Within ωB97M-V/SMD//B3LYP-D4 with 12 explicit outer waters, TaOF₄(OH)²⁻ (aq) (oct., spin mult. 1) is found to have a sum of IAO charges on the outer-shell water molecules of -0.43 e. Within RPBE//rev-vdW-DF2, MoCl₅ on the (110) surface of molybdenum precovered with 5.3 chlorine atoms per nm² (1.12 nm² surface supercell) (remark: the same calculation in rev-vdW-DF2 missed its lab check on clean surfaces; the layer rearranges into a higher form than its reference, and a lower one may exist; it may split as it lands; an adsorbed state may be short-lived) is found to have a change in E_ads with respect to the pristine surface (positive = less strongly bound) of 2.22 eV. Within B2GP-PLYP-D3(BJ)//ωB97X-D3(BJ), the gas-phase dissociative electron attachment e⁻ + TaCl4(NHtBu) → TaCl3(NHtBu) + Cl⁻ (remark: not checked against measurements) is found to have a thermodynamic threshold (T = 0 K) of 0.33 eV. Ni on Zr's site in ZrO2 in P42/nmc was studied in DD-RSH-CAM (remark: less sure for a partly filled d or f shell; this method missed its lab check), where its (+3/+5) thermodynamic transition level above the valence band edge equals 1.46 eV, its (+3/+5) thermodynamic transition level below the conduction band edge equals 5.20 eV, its (−1/+3) thermodynamic transition level above the valence band edge equals 2.16 eV, its (−1/+3) thermodynamic transition level below the conduction band edge equals 4.50 eV, its (−2/−1) thermodynamic transition level above the valence band edge equals 2.24 eV and its (−2/−1) thermodynamic transition level below the conduction band edge equals 4.42 eV. polar orthorhombic (Pca21) Hf0.25Zr0.75O2 with Ca on 3.12% of the cation sites and compensating vacancies on 1.56% of the O sites (stress-free, one quasi-random Zr24Hf7CaO63 cell) was studied in r²SCAN+rVV10, where its effective coordination number of oxygen equals 3.4 and its average length of bonds to O equals 2.141 Å. Within optB88-vdW//rev-vdW-DF2, the reaction SiCl(CH3)2* → Si(CH3)2* + Cl* on W(110) (remark: not checked against measurements) is found to have a ΔE of reaction with adsorbates at infinite separation of -0.66 eV. the reaction AlH2(Cp)* → AlH2* + (Cp)* on Al-terminated RuAl(100) was studied in harmonic transition-state theory on optB88-vdW//rev-vdW-DF2 (remark: the same calculation in rev-vdW-DF2 missed its lab check on barriers), where its 200 °C forward rate constant, log10(k/s⁻¹) equals 5.4, its 300 °C forward rate constant, log10(k/s⁻¹) equals 6.7, its 400 °C forward rate constant, log10(k/s⁻¹) equals 7.6, its log10 of the reverse rate constant in s⁻¹ at 300 °C, per site at unit coverages equals 7.2 and its log10 of the reactive uptake coefficient per gas-surface collision at T = 300 °C equals 0.0. MoSi2-type Hf2Cu in I4/mmm (r2SCAN structure) was studied in r²SCAN with spin–orbit coupling, where its a-axis ρ₀λ figure of merit in the constant-mean-free-path approximation equals 16.6 ×10⁻¹⁶ Ω m², its ρ₀λ product along c (constant mean free path approximation) equals 30.8 ×10⁻¹⁶ Ω m² and its ρλ product (constant mean free path, from the direction-averaged conductivity) equals 19.6 ×10⁻¹⁶ Ω m². CH₂NC* + O* → CHNC* + OH* on Co(0001) was studied in r²SCAN+rVV10//rev-vdW-DF2 (remark: not checked against measurements), where its ΔE of reaction with adsorbates at infinite separation equals 0.11 eV. Within r²SCAN, an O atom (neighbours Ga at 1.83 Å (which has 4 O), Zn at 1.87 Å (4 O), Zn at 2.05 Å (5 O), Zn at 2.24 Å (5 O); 3.67 Å from the defect) at an O vacancy holding one H (charge -1; as H on metal; the missing O was bonded to 2 In and 1 Zn; nearest metals In at 2.0 Å, In at 2.1 Å, Zn at 2.4 Å, Ga at 2.8 Å and Ga at 2.9 Å) in InGaZnO₄ in the amorphous state (remark: such values missed their lab check; a learned potential made the glass; metals trap two of the electrons, and in HSE06 such forms are almost never as stable as charge +1; the sign means little, as η is near 1) is found to have a NQCC C_Q for ¹⁷O of 1.81 MHz and an EFG asymmetry parameter η of 0.92. Within ωB97M-V/C-PCM//B3LYP-D4, the aqueous-phase oxidation of GeH(SiH₃)F-SiH₃ (a cluster representing SiGe) at the Ge-Si bond by the HO₂⁻ ion (reactants plus 3 explicit H2O, etchant conc. 1 M, multistep oxidative route) (remark: this method missed its lab check; the change with temperature is unreliable; ωB97M-V's barriers for Ge and SiGe are far above those from measured etch rates) is found to have a lg(k/s⁻¹) per bond from Eyring theory at 80 °C and c(etchant) = 1 mol/L of 6.6. the solution-phase reaction H₂O + GeH₂(SiH₃)₂ → GeH₂(OH)(SiH₃) + SiH₄ (solvent: water) (in pure water, 1 M undissociated molecules, continuum solvation only) was studied in LC-ωPBE-D3(BJ)/SMD//B3LYP-D4 (remark: checked against only a few measurements), where its Gibbs free energy change for the reaction at 25 °C equals 5.4 kJ/mol. Within HSE06 on r²SCAN geometries, a Zn atom (bonded to 4 O at 1.95 to 2.12 Å) in non-crystalline In-Zn oxide of metal composition In:Zn = 1:1 (quenched, defect-free, sample ID 1) (remark: such values missed their lab check; a learned potential made the glass; the sign means little, as η is near 1) is found to have a ⁶⁷Zn quadrupolar coupling constant C_Q of -19.9 MHz. the gas-phase reaction Mo(NtBu)2(NH2)2 → Mo(NtBu)2(NH2) + NH2 was studied in PBE0-D3(BJ) (remark: not checked against measurements), where its bond dissociation enthalpy at 298 K equals 348.4 kJ/mol and its entropy of reaction at 298 K and 1 bar equals 170 J/(mol K). The etch step F2(g) → F (on a further Si) + F (on its neighbour Si and the site's own Ge), with the surface's Si-Ge (the named bond) parted (the first reaction of F2 near the Ge-Si back bond of (*Si)2(*SiF)GeF; Ge in place of the reacting Si atom) on Si(100)-(2×1):F with one F on each dimer atom (surface unit cell of 1.18 nm²) was studied in r²SCAN+rVV10 (remark: this method missed its lab check on barriers; another bond may react more easily), where its reaction barrier with respect to the adsorbed reactant equals 0.08 eV, its TS energy relative to separated reactants equals -0.14 eV, its activation barrier in the reverse direction equals 5.47 eV and its Ea,overall (largest rise from any state to a later one) equals 0.08 eV. Within HSE06 ΔSCF, a Si atom (bonded to 4 O at 1.60 to 1.65 Å; 3.5 Å from the defect's centre; 4.3 Å into the amorphous SiO2 from the interface) at interstitial H (charge +1; 6.7 Å into the amorphous SiO2 from the interface) in a stack of (001)-oriented monoclinic HfO₂ on amorphous SiO₂ (remark: atoms' shifts narrowly missed their lab check; one small model of the interface; the frozen core made Si's shifts 12% too large in test molecules) is found to have a Si 2p binding energy shift relative to the average inside the defect-free amorphous SiO₂ of 0.80 eV. A Zn atom (neighbours O at 1.90, 1.96 and 2.00 Å; nearest metal Zn at 2.56 Å; 1.77 Å from the defect) with the most spin in its sphere at an O vacancy (charge +1; the missing O was bonded to 1 In, 1 Ga and 2 Zn; nearest metals Zn at 1.8 Å, Zn at 2.1 Å, In at 2.1 Å, Ga at 2.4 Å and Zn at 3.5 Å) in amorphous InGaZnO_x (In/Ga/Zn molar ratio 1/1/2) was studied in r²SCAN (remark: not checked against measurements; a learned potential made the glass; it may ionize in a larger cell; the isotropic part lacks core polarization; this form is never the stable one in HSE06), where its contact hyperfine coupling to the Zn-67 nucleus equals 197 MHz, its principal value of A(⁶⁷Zn) with the smallest magnitude equals 186 MHz, its ⁶⁷Zn hyperfine coupling Ayy (intermediate-magnitude principal value) equals 191 MHz and its ⁶⁷Zn HFC tensor principal value of greatest magnitude equals 216 MHz. Within r²SCAN+rVV10, Hf₀.₅Zr₀.₅O₂:Sc (Pca2₁, 6.25% cation-site substitution, 1.56% of O sites vacant for charge balance) (Hf₁₅Zr₁₅Sc₂O₆₃ SQS supercell, one configuration, matched to the polar phase's (001) plane at -1% biaxial strain, own lowest-energy orientation) is found to have an average QTAIM atomic charge of Sc of 2.11 e, an average QTAIM atomic charge of Hf of 2.72 e, an average QTAIM atomic charge of Zr of 2.69 e and an average QTAIM atomic charge of O of -1.35 e. The reaction [C4H9S]* + HfCp2Cl2 → Cl* + [C4H9S]Hf(C5H5)2Cl (HfCp2Cl2 = dichlorobis(cyclopentadienyl)hafnium) at a full inhibitor layer of butanethiol (bound by BuSH → C4H9S* + ½ H2; 6.1 per nm²), less one molecule per cell, on clean (111) facet of Cu (1.48 nm² periodic slab, gas held at 10 Pa) was studied in transition-state theory on optB88-vdW//r²SCAN+rVV10 (remark: not checked against measurements; an inhibitor lifts off the surface, over an unknown barrier; from a constrained structure, not a true saddle; with estimated vibrations), where its log10(k/s⁻¹) from the adsorbed state at 250 °C equals -18.7. An arsenic substitutional on aluminum in corundum (alumina) (charge -3, spin 1/2, about C1 symmetry, nucleus: Al with 6 O at 1.83 to 1.98 Å, 4.56 Å from the atom with the most spin) was studied in DD-PBE0 on HSE06 geometries (remark: this charge is never the stable one; the isotropic part lacks core polarization), where its isotropic component of the aluminum-27 hyperfine interaction equals 21.5 MHz and its ²⁷Al anisotropic hyperfine constant b (A∥ = a + 2b) equals 1.27 MHz. C2H4 adsorbed on Al-terminated Al3Ti(110) was studied in RPBE//rev-vdW-DF2 (remark: the same calculation in rev-vdW-DF2 missed its lab check), where its adsorption energy ΔE_ads (exothermic negative) equals 0.17 eV and its E_f (vs. CH₄(g), H₂(g)) equals 2.59 eV. Within r²SCAN, a-In-Ga-Zn-O (In:Ga:Zn = 2:1:3) containing an H_i defect (two H–Zn bonds (1.67 Å, 1.69 Å), first O neighbour of H at 2.57 Å, defect in the -1 charge state) (remark: a learned potential made the glass; this method's wavenumbers just missed their lab check) is found to have a top harmonic frequency among the H vibrations of 1506 1/cm and a QB(H) of -0.45 e. Within r²SCAN, monoclinic β-Ga₂O₃ (C2/m) with 2.78% of the O atoms replaced by H (1.6×10²¹ cm⁻³) (charge-neutral periodic doping, site bonded to 3 gallium atoms (1 tetrahedral), cell fixed to the undoped r2SCAN lattice, dopant site symmetry m, no spin-orbit interaction) (remark: not checked against measurements; another form is close in energy, and other methods may prefer it; the Fermi level is uncertain) is found to have an EF − E_CBM of 1.054 eV. Within r²SCAN-D4//PBE0-D3(BJ), the gas-phase reaction Cu(OMe) → CuH + HCHO (remark: not checked against measurements) is found to have a single-step enthalpy barrier at 298 K of 102.4 kJ/mol. Within r²SCAN+rVV10, the reaction Si-Si + NH3 → Si-NH2 + H-Si of one molecule with one Si-Si bond in x = 1.5 composition of a-SiOₓ modeled by Si₄₄O₆₆ (at one 2.34 Å bond picked as typical, with the attacked Si bonded to 2 O and 2 Si, and the leaving Si to 4 Si at angles of 96°, 97° and 104° to the bond) (remark: not checked against measurements; the glass is a bond-switching model; other bonds change too) is found to have an initial-state energy (molecule next to the bond) referenced to the free gas and the bare glass of -0.68 eV. the reaction ScCp3(g) + 5/2 [AlCl3]2(g) + 8 H2(g) → Al3Sc(s) + 2 AlCp(g) + CpH(g) + 15 HCl(g) was studied in rev-vdW-DF2 (remark: this method missed its lab check, putting depositions too far uphill), where its reaction energy (electronic) equals 21.01 eV, its reaction free energy ΔG(T = 200 °C, pi = 1 bar for each gas) equals 16.04 eV, its reaction free energy ΔG(T = 300 °C, pi = 1 bar for each gas) equals 15.03 eV and its reaction free energy ΔG(T = 400 °C, pi = 1 bar for each gas) equals 14.05 eV. Within scalar-relativistic r²SCAN, an isolated pair of neutral Ar and Cd atoms (lowest electronic state found, spin-unrestricted) is found to have a Nα − Nβ at R = 0.25 Å of 0.00, a Nα − Nβ at R = 0.3 Å of 0.00, a Nα − Nβ at R = 0.35 Å of 2, a Nα − Nβ at R = 0.5 Å of 2, a Nα − Nβ at R = 0.6 Å of 2 and a Nα − Nβ at R = 0.7 Å of 0.00. Within RPBE//rev-vdW-DF2, surface-bound CH₂CHCHC on silicon-terminated Mo₃Si(110) (remark: the same calculation in rev-vdW-DF2 missed its lab check) is found to have an E_f (vs. CH₄(g), H₂(g)) of 5.34 eV. Within rev-vdW-DF2 on r²SCAN+rVV10 geometries, the reaction La-O + NH3 → La-NH2 + H-O of one molecule with one La-O bond in LaAlO₃ in the amorphous state (for cleavage of one 2.28 Å bond selected for a low transition-state energy, where the attacked La has 6 O neighbors and the departing O has 3 La neighbors, with angles of 103° and 114° to the bond at that O) (remark: barely checked against measurements; a learned potential made the glass; other bonds change too; probably about 0.2 eV too low, to judge by coupled cluster on molecules; the search is unsure in glasses with a metal; the attacked bond doesn't fully break) is found to have an ETS (vs. free gas + empty glass) of -0.16 eV and an Ea (from the molecule's lowest state next to the bond) of 0.56 eV. Cl on O's site in amorphous In-Zn oxide (In:Zn = 1:2) was studied in DD-PBE0 (remark: a learned potential made the glass; not checked against measurements; the sites that gave a value needn't be typical), where its RMS deviation of the O vacancy filling reaction energy from its site average (source ½Cl₂, q = 0 unfilled and +1 filled, electron chemical potential at the CBM) equals 0.45 eV and its RMS deviation of the O vacancy filling reaction energy from its site average (source ½Cl₂, q = +2 unfilled and +1 filled, electron chemical potential at the CBM) equals 0.63 eV. aqueous Si-Sn scission with F⁻ as the etching species (SiH₃-SnH₃ cluster for SiGeSn) (3 added explicit waters, c(etchant) = 1 mol/L, along the associative path) was studied in B3LYP-D4/C-PCM (remark: this method missed its lab check), where its Gibbs free energy increase at 25 °C between the two points that define the ωB97M-V barrier equals 76.3 kJ/mol. Mg substituting for In, with H added, near the a-HfO₂/a-In₂O₃ interface (d_int = 3.0 Å (in a-In₂O₃, from interface #1)) was studied in TASK (remark: one site in one model; a metastable level in HSE06; the glass itself may hold the carrier; the same calculation in HSE06 missed its lab check), where its thermodynamic transition level ε(+1/0) relative to the valence band maximum of amorphous In₂O₃ equals 0.10 eV.